DFT results

According to r2SCAN+rVV10, Ru3As2 (ruthenium arsenide) in P2_1/c has a net moment of 0.00 μB per atom.

According to DFT-HSE06, La2NiSnO6 (lanthanum nickel tin oxide) in P2_1/c has a net moment of 0.00 μB per atom.

At the DFT-HSE06 level, ReSiO4 in C2/m shows a net moment of 0.00 μB per atom.

According to DFT-r2SCAN, Ga2HfO5 (gallium hafnium oxide) in P2/m has a net moment of 0.00 μB per atom.

According to DFT-r2SCAN, Ti2Zn3Sn intermetallic in P-62m has a net moment of 0.34 μB per atom.

At the DFT-r2SCAN level, Ti3W6Co intermetallic in P4/mmm (remark: the magnetic order is undecided) shows a net moment of 0.05 μB per atom.

At the DFT-PBEsol level, AuAl intermetallic in P2_1/m shows a net moment of 0.00 μB per atom.

At the DFT-r2SCAN level, LiSiB6 in Cmce shows a net moment of 0.00 μB per atom.

At the DFT-r2SCAN level, Mn2Co4SiAs in P2_1/m shows a net moment of 1.44 μB per atom.

According to DFT-r2SCAN, Hf2Mn3SiH3 in R3m has a net moment of 0.00 μB per atom.

At the r2SCAN+rVV10 level, zinc-blende magnesium telluride shows a net moment of 0.00 μB per atom.

According to DFT-r2SCAN, TiGa3Si2 (titanium gallium silicide) in P6/mmm has a net moment of 0.00 μB per atom.

At the DFT-r2SCAN level, Zr2VSi (zirconium vanadium silicide) in P-42_1m shows a net moment of 0.00 μB per atom.

At the DFT-r2SCAN level, Nb4B (niobium boride) in Pmc2_1 shows a net moment of 0.00 μB per atom.

At the B3LYP level, Ca3YAlTi3O12 in Pc shows a net moment of 0.00 μB per atom.

According to r2SCAN+rVV10, SiAs2Se5 in C2/m has a net moment of 0.00 μB per atom.

At the r2SCAN+U level, Fe3MoO6 (iron molybdenum oxide) in R-3 shows a net moment of 0.00 μB per atom.

According to r2SCAN+rVV10, Au2UTe6 (gold uranium telluride) in P2_1/m (remark: the magnetic order is undecided) has a net moment of 0.00 μB per atom.

At the DFT-r2SCAN level, MgScHfTiO6 in R3 shows a net moment of 0.00 μB per atom.

At the DFT-r2SCAN level, Ca2FeNbO6 (calcium iron niobium oxide) in C2/c shows a net moment of 0.00 μB per atom.

According to r2SCAN+rVV10, TlBiTeSe in R-3m has a net moment of 0.00 μB per atom.

At the DFT-r2SCAN level, MnCu3AlB (manganese copper aluminum boride) in Aem2 shows a net moment of 0.00 μB per atom.

At the r2SCAN+rVV10 level, sulvanite-type Cu3NbTe4 shows a net moment of 0.00 μB per atom.

At the r2SCAN+U level, Ni2W2O9 in Cmc21 shows a net moment of 0.00 μB per atom.